{"formula": "LiMgPtSb (lithium magnesium platinum antimonide)", "sg": "No. 216", "case": "compare: mixture", "xc": "PBEsol", "volume calculated with the PBEsol functional [Å³ per atom]": 16.84, "E_form at the PBEsol level [eV per atom]": -0.617}
{"formula": "CdBeSi2Se6", "sg": "C222", "xc": "r2SCAN+rVV10", "calculated bandgap [eV]": 2.25}